Simulation summary

crystal, functional, remark, activation barrier from the separately adsorbed reactants [eV]
surface reaction N2H4* + Cl* ⟶ NH2NH* + HCl* on the Rh(100) slab, optB88-vdW//rev-vdW-DF2, "the same calculation in rev-vdW-DF2 missed its lab check; only an estimate, as no saddle converged; a reactant or product has no intact minimum", 1.61